C5Cl3MnO5Sn (#14), +2% biaxial strain in the (001) plane, other dimensions held
functional: HSE06
calculated E_g (direct): 4.677 eV

MgCdZnSnS4 (#82)
functional: PBEsol
calculated E_g (direct): 1.792 eV

bismuth indate (BiInO3) (#62)
functional: WC
calculated E_g (direct): 2.498 eV

ordered In0.5Ga0.5P0.5Sb0.5 (#17), +1% biaxial strain in the (001) plane
functional: HSE06
calculated E_g (direct): 0.389 eV

Sc4As2Se3 (#12)
functional: HSE06
calculated E_g (direct): 0.968 eV

ordered InP0.4As0.4Sb0.2 (#5)
functional: M11
calculated E_g (direct): 4.350 eV

Lu3Cu3SeS5 (#157), +4.5% shear strain between [1-100] and [11-20]
functional: PBEsol
calculated E_g (direct): 1.605 eV

Ga7AlTeSe7 (P3m1), -0.5% uniaxial strain along [1-100]
functional: r²SCAN+D3(BJ)
calculated E_g (direct): 1.068 eV

CaCoF5 (C2/m), -2% biaxial strain in the (001) plane
functional: HSE06
calculated E_g (direct): 4.501 eV
largest local spin magnetic moment μ_spin: 3.298 μ_B
strain energy per atom: 9.425 meV/atom
half-trace of the in-plane stress tensor (compression negative): -4.930 GPa

Y2VAsO8 (I-4)
functional: SCAN
calculated E_g (direct): 3.388 eV

LaYTa2O8 (P2), +3.6% shear strain between [010] and [001]
functional: HSE06
calculated E_g (direct): 5.816 eV
strain energy per atom: 3.208 meV/atom
shearing stress (τ): 2.200 GPa

C11H15AgCl2N2O2 (#1)
functional: evGW0@r²SCAN
calculated E_g (direct): 3.086 eV

NaGeBiTe3 (#156), +1% uniaxial strain along [0001]
functional: HSE06
calculated E_g (direct): 1.573 eV
orientationally averaged effective hole mass (harmonic average): 0.434 m0
strain energy per atom: 0.336 meV/atom
uniaxial stress (+ tensile, − compressive): 0.375 GPa

CaInAlSe4 (#82), +2% biaxial strain in the (100) plane, other dimensions held
functional: HSE06
calculated E_g (direct): 3.191 eV
strain energy per atom: 3.629 meV/atom
half-trace of the in-plane stress tensor (compression negative): 0.974 GPa

Mo3Se4Te2 (P3m1), at 2 GPa
functional: r²SCAN+D3(BJ)
calculated E_g (direct): 0.783 eV

ordered Ge0.5Si0.5O2 (#109), -1.5% biaxial strain in the (001) plane
functional: r²SCAN0
calculated E_g (direct): 6.780 eV